First-principles data

- rhombohedral ZnB₂CrO₆ in R-3, neutral B antisite on the Zn site, 40-atom supercell, referenced to the pure elements: hybrid DFT (HSE06) (remark: doubtful: it includes the strain energy of another functional's geometry) E_form -0.56 eV